Calculated properties

With WC, we obtain for a freestanding sheet of NbS₂Te₂W (remark: doubtful: it includes the strain energy of another functional's geometry) a mixing energy relative to isostructural NbWS₄ and NbWTe₄ sheets of -7.608 meV per atom.